initially bare tetragonal SrTiO3(001), SrO-ended, after replacing 2.5 O per nm² by 2 F each (1.21 nm² cell) was studied in r2SCAN+rVV10 (remark: from a provisional projection), where its mean F-Sr ICOHP (added F bonded to 2 Sr) equals -1.27 eV and its mean F-Sr bond order ICOBI (added F bonded to 2 Sr) equals 0.15.